We ran GGA-PBEsol on MgCaSe$_2$ (space group No. 160) and found that its theoretical lowest direct band-gap energy E$_{dir}$ is 2.421 eV.
When Al$_3$NAs$_2$ (space group No. 119) (at 4 gigapascals) is calculated with HSE, the theoretical lowest direct band-gap energy E$_{dir}$ is 1.088 eV.
When ScGaAlN3 (space group Imm2) is calculated with revPBE0, the theoretical lowest direct band-gap energy E$_{dir}$ is 4.133 eV.
When GaMg$_2$KO$_4$ (space group No. 121) is calculated with r²SCAN, the theoretical lowest direct band-gap energy E$_{dir}$ is 3.471 eV.
When MgZn3Se3Te (space group P3m1) (-1% biaxial strain in the (11-20) plane) is calculated with DD-r²SCANH, the theoretical lowest direct band-gap energy E$_{dir}$ is 1.948 eV.
We ran DD-RSH-CAM on Cd$_2$Pb$_2$SSe$_3$ (space group No. 6) (under +2.4% shear between [001] and [010]) and found that its theoretical lowest direct band-gap energy E$_{dir}$ is 1.069 eV.
We ran GW (G0W0 from HSE06) on Bi$_2$Ca$_2$Sr$_2$S (space group No. 139) (-4.5% uniaxial deformation along [001]) and found that its theoretical lowest direct band-gap energy E$_{dir}$ is 1.229 eV.
When Al3BN2P2 (space group P-4m2) (+2.4% biaxial strain in the (001) plane) is calculated with TASK, the theoretical lowest direct band-gap energy E$_{dir}$ is 1.373 eV.